DFT results

With DFT (r2SCAN), we obtain for Be2CaIr2 [I4/mmm] a ΔHf of -0.39 eV per atom.
With DFT (r2SCAN), we obtain for HfMoNa2O6 [P-31c] an incompressibility of 73 GPa.
Calculations on AlFeSi [I4mm] with DFT (r2SCAN) (remark: the magnetic order is undecided) yield a net spin moment of 0.00 μB/atom.
Calculations on CCaN3Th3 [Pm-3m] with HSEsol yield a calculated electronic band gap of 0.00 eV.
With r2SCAN+rVV10, we obtain for the (0001) face of AcCu3 [P-3] a surface energy σ of 0.63 J m⁻².
Calculations on CaYCuAs2 [P63mc] with DFT (r2SCAN) yield a density of 5.19 g/cm^3, a ΔE vs. competing phases of 25 meV/atom and an E_coh of 4.44 eV per atom.
With r2SCAN+U, at the ground state's structure, we obtain for BaCl2OSr [C2/m] an estimated depth of the Ce³⁺ 5d level below the conduction band edge of 0.87 eV.
Calculations on Ac2BaGeS3Th [P4/mmm] with DFT (r2SCAN) yield a surface energy for the energetically favored orientation and termination of 0.37 J m⁻² and a work function Φ for the most stable facet and termination of 1.33 eV.